Simulation summary

1. amorphous Ti79La13Nb8 oxide: r2SCAN+rVV10 (remark: a learned potential made the glass) harmonic heat capacity (500 K) 0.692 J/(g K), harmonic heat capacity (600 K) 0.717 J/(g K)
2. amorphous 91SiO2–9MgO (mol%): HSE06 (remark: a learned potential made the glass) computed gap with tail states 5.868 eV
3. amorphous Si77Y23 oxynitride with 17% N: r2SCAN+rVV10 (remark: a learned potential made the glass; this method failed its lab check; its conductivities tend to be low) Allen-Feldman thermal conductivity (600 K) 0.989 W/(m K)
4. a-Si62C38 (2.430 g/cc): r2SCAN+rVV10 (remark: a learned potential made the glass) pressure -6.7 GPa
5. amorphous 64ZrO2–36SiO2 (mol%): r2SCAN+rVV10 (remark: a learned potential made the glass) harmonic heat capacity (500 K) 0.636 J/(g K), harmonic heat capacity (600 K) 0.664 J/(g K)
6. amorphous 76.8SiO2–8.1P2O5–15.1ZrO2 (mol%): r2SCAN+rVV10 (remark: a learned potential made the glass) electronic dielectric constant 2.43, static dielectric constant 5.28
7. a-Ta40W40Si20: r2SCAN (remark: a learned potential made the glass) harmonic heat capacity (100 K) 0.105 J/(g K), harmonic heat capacity (150 K) 0.129 J/(g K), harmonic heat capacity (200 K) 0.141 J/(g K), harmonic heat capacity (250 K) 0.149 J/(g K), harmonic heat capacity (300 K) 0.153 J/(g K), harmonic heat capacity (400 K) 0.158 J/(g K)
8. a-Si0.8Y0.14Mg0.06O0.748N0.748: r2SCAN+rVV10 (remark: a learned potential made the glass) harmonic heat capacity (500 K) 0.840 J/(g K), harmonic heat capacity (600 K) 0.894 J/(g K)
9. amorphous 28.9In2O3–27.3Ga2O3–43.8SnO2 (mol%): r2SCAN with HSE06's shift (remark: a learned potential made the glass) refractive index at 633 nm 2.046
10. amorphous 63Nb2O5–37La2O3 (mol%): r2SCAN (remark: a learned potential made the glass) static dielectric constant 23.395
11. amorphous 63.9Al2O3–27.9GeO2–8.2SiO2 (mol%): r2SCAN+rVV10 (remark: a learned potential made the glass) density 3.475 g/cm³, Young's modulus 142.381 GPa, mean coordination of the cations 4.628, mean bond length 1.806 Å, formation energy -2.909 eV/atom
12. amorphous 87.2HfO2–10.3SiO2–2.6Ta2O5 (mol%): r2SCAN+rVV10 (remark: a learned potential made the glass) electronic dielectric constant 4.29, static dielectric constant 19.0
13. amorphous 79Al2O3–21Y2O3 (mol%): r2SCAN+rVV10 (remark: a learned potential made the glass) harmonic heat capacity (500 K) 0.827 J/(g K), harmonic heat capacity (600 K) 0.867 J/(g K)
14. a-Si42.86N57.14, point defect B_i, mean over sites, Fermi level at the valence band's top, against α-rhombohedral B: r2SCAN (remark: the same calculation in HSE06 failed its lab check in oxides; a learned potential made the glass) formation energy (charge +3) -0.31 eV, formation energy (charge +2) 0.16 eV, formation energy (charge +1) 0.08 eV
15. a-Fe56Co20B16P8: r2SCAN (remark: a learned potential made the glass; this method failed its lab check) vibrational thermal conductivity at 300 K 0.90 W/(m K)
16. amorphous Si69B31 oxide: r2SCAN+rVV10 (remark: a learned potential made the glass) electronic dielectric constant 2.15, static dielectric constant 3.66
17. amorphous 88.9ZnO–6.1Al2O3–5In2O3 (mol%): r2SCAN with HSE06's shift (remark: a learned potential made the glass) refractive index at 633 nm 2.013
18. amorphous 58.7Ta2O5–27GeO2–14.3TiO2 (mol%): r2SCAN+rVV10 (remark: a learned potential made the glass) density 6.67 g/cm³
19. amorphous Si94Ge6 oxide: r2SCAN+rVV10 (remark: a learned potential made the glass; the cells have voids) density 2.28 g/cm³
20. amorphous Si59C41 at 2.348 g/cm³: r2SCAN+rVV10 (remark: a learned potential made the glass) Young's modulus 155.978 GPa, mean bond length 2.006 Å, formation energy 0.316 eV/atom, pressure -6.545 GPa
21. a-Al0.51Si0.49O0.928N0.545: r2SCAN+rVV10 (remark: a learned potential made the glass; this method failed its lab check; its conductivities tend to be low) Allen-Feldman thermal conductivity at 300 K 1.25 W/(m K), thermal diffusivity at 300 K 0.572 mm²/s
22. amorphous 76.5SnO2–23.5Al2O3 (mol%): r2SCAN+rVV10 (remark: a learned potential made the glass) electronic dielectric constant 3.87, static dielectric constant 13.1
23. amorphous Zr64Y36 oxynitride with 20% N: r2SCAN+rVV10 (remark: a learned potential made the glass) density 5.35 g/cm³
24. a-As39Ge9Se52: r2SCAN+rVV10 (remark: a learned potential made the glass) density 4.43 g/cm³